Computed values

compound; symmetry; system; functional; remark; result
CaAu6Zn6; P6/mmm, hexagonal; neutral interstitial H atom, 39-site supercell; r2SCAN+SOC; -; electronic density of states near the Fermi level (within about 0.4 eV) 0.294 states/eV per atom
AlHfNbO6; P42nm, tetragonal; (100) facet, 9.3 Å slab; HISS+SOC; -; ionization potential 9.46 eV
HfTa2MoC3; R3m; (11-20) surface, 6.2 Å film; r²SCAN; -; work function 3.75 eV
USb; Fm-3m; (001) surface, 12.2 Å film; PBEsol+SOC; -; work function 4.14 eV
HfMoN2; Pnma, orthorhombic; -; BLYP; -; electronic density of states near the Fermi level (within about 0.4 eV) 0.283 states/eV per atom
TaNb2Rh3; P4/mmm; V substituting for Ta, 1 in 4; OFR2; -; electronic density of states near the Fermi level (within about 0.4 eV) 0.849 states/eV per atom
Pb2CdSTe2; P-3m1; (11-20) surface, 6.5 Å film; HSE06; -; "average distance from each atom to its closest neighbor 2.775 angstrom; extent of the slab's atomic coordinates along the surface normal 4.510 angstrom; shortest nearest-neighbor distance 2.611 angstrom"
Sc2MnNiO6; P21/c; (010) surface, 8.0 Å film; HSE06; not the ground state; calculated VBM–CBM gap 2.52 eV